| Crystal | Symmetry | System | Functional | Remark | Result |
|---|---|---|---|---|---|
| C15 HfMo₂ | - | [110] axis strained by +1%, remaining dimensions unchanged | SevenNet-0 (machine-learned potential) | - | strain-induced change in total energy 1.451 meV/atom; applied uniaxial stress (σ > 0 for tension) 2.534 GPa |
| RbSn₂PCl₆ | P4/mmm, No. 123 | (100) in-plane biaxial strain of +1.2% | MACE-MPA-0 (machine-learned potential) | - | strain-induced change in total energy 1.656 meV/atom; ⟨σ∥⟩ (tension positive) 0.666 GPa |
| AgAl₃ | P4/mmm, No. 123 | (001) in-plane biaxial strain of -2% | PET-OMAD-S (machine-learned potential) | - | strain-induced change in total energy 7.565 meV/atom; ⟨σ∥⟩ (tension positive) -3.816 GPa |
| Li₈SiGeO₈ | Amm2, No. 38 | uniaxially strained by +1.6% along [010] | rigid-ion Morse (force field) | - | strain-induced change in total energy 0.912 meV/atom; applied uniaxial stress (σ > 0 for tension) 1.938 GPa |
| β-SnF₂ | P2₁2₁2₁, No. 19 | uniaxially strained by +2% along [100] | rev-vdW-DF2 | - | strain-induced change in total energy -0.117 meV/atom; applied uniaxial stress (σ > 0 for tension) 0.186 GPa |
| W₂MoSi₆ | C2/m, No. 12 | (010) in-plane biaxial strain of +1% | MACE-MPA-0 (machine-learned potential) | - | strain-induced change in total energy 4.952 meV/atom; ⟨σ∥⟩ (tension positive) 5.795 GPa |
| CSi₇ | Pm, No. 6 | uniaxially strained by -4.5% along [100] | Tersoff (force field) | - | strain-induced change in total energy 23.03 meV/atom; applied uniaxial stress (σ > 0 for tension) -9.591 GPa |
| La2Ru6SiGe3 | P-6m2 | -1.2% biaxial strain in the (0001) plane | PBE | doubtful | strain-induced change in total energy 4.016 meV/atom |
| MgZrTiO₅ | Amm2, No. 38 | [100], [010] shear strain component = +3% | SCAN | - | strain-induced change in total energy 2.896 meV/atom; shear component of the stress tensor 2.521 GPa |
| MoCoSi | Amm2, No. 38 | uniaxially strained by +1% along [001] | PET-OMAD-S (machine-learned potential) | - | strain-induced change in total energy 1.380 meV/atom; applied uniaxial stress (σ > 0 for tension) 3.570 GPa |
| ordered Ta₁.₅Nb₀.₅O₅ | Pm, No. 6 | (001) in-plane biaxial strain of +2.4% | LDA | - | strain-induced change in total energy 3.339 meV/atom; ⟨σ∥⟩ (tension positive) 1.205 GPa |
| hcp Co | P63/mmc | -1.2% biaxial strain in the (0001) plane | PET-OMat-S (machine-learned potential) | - | strain-induced change in total energy 3.526 meV/atom; ⟨σ∥⟩ (tension positive) -4.270 GPa |
| Be2Ge | Fm-3m | +2.25% biaxial strain in the (110) plane, other dimensions held | MACE-MPA-0 (machine-learned potential) | - | strain-induced change in total energy 8.991 meV/atom; ⟨σ∥⟩ (tension positive) 4.746 GPa |
| Ti₂CSi | R3̄m, No. 166 | (0001) in-plane biaxial strain of -1.6% | SevenNet-l3i5 (machine-learned potential) | - | strain-induced change in total energy 6.031 meV/atom; ⟨σ∥⟩ (tension positive) -4.786 GPa |
| LaYPt₄Ga₄ | P4mm, No. 99 | (001) in-plane biaxial strain of +2%, no out-of-plane cell relaxation | r2SCAN | - | strain-induced change in total energy 11.19 meV/atom; ⟨σ∥⟩ (tension positive) 4.530 GPa |
| Al2AsSb | R3m | +0.8% biaxial strain in the (0001) plane | r2SCAN | doubtful: it includes the strain energy of another functional's geometry | strain-induced change in total energy 4.591 meV/atom |
| InTe | C2/m | -0.75% biaxial strain in the (001) plane | PBE+D3 | doubtful: it relaxed to a cell whose proportions differ from the given one's by over 8% | strain-induced change in total energy 0.454 meV/atom; ⟨σ∥⟩ (tension positive) -0.340 GPa |
| PdZnP4 | Pc | -3% uniaxial strain along [001] | PBEsol | - | strain-induced change in total energy 6.661 meV/atom; applied uniaxial stress (σ > 0 for tension) -4.158 GPa |
| Co2NiSi6 | P-3m1 | +2.4% biaxial strain in the (11-20) plane, other dimensions held | GFN1-xTB (tight binding) | - | strain-induced change in total energy 14.19 meV/atom; ⟨σ∥⟩ (tension positive) 6.112 GPa |
| Ta₃Nb₂VN₆ | P6̄, No. 174 | uniaxially strained by +1% along [0001] | PET-OMAD-S (machine-learned potential) | - | strain-induced change in total energy 1.765 meV/atom; applied uniaxial stress (σ > 0 for tension) 5.226 GPa |
| InGaZnO4 | R3m | +2% biaxial strain in the (0001) plane, other dimensions held | PET-OMAD-S (machine-learned potential) | - | strain-induced change in total energy 10.43 meV/atom; ⟨σ∥⟩ (tension positive) 6.836 GPa |
| SnC | P6₃mc, No. 186 | (0001) in-plane biaxial strain of +3% | SevenNet-0 (machine-learned potential) | - | strain-induced change in total energy 28.94 meV/atom; ⟨σ∥⟩ (tension positive) 9.015 GPa |
| TiO2(B) | C2/m | -1% uniaxial strain along [010] | Buckingham (force field) | - | strain-induced change in total energy 1.129 meV/atom; applied uniaxial stress (σ > 0 for tension) -3.061 GPa |
| Ge₄SSe₂Te | Pm, No. 6 | uniaxially strained by -2% along [100] | rev-vdW-DF2 | - | strain-induced change in total energy 0.744 meV/atom; applied uniaxial stress (σ > 0 for tension) -0.434 GPa |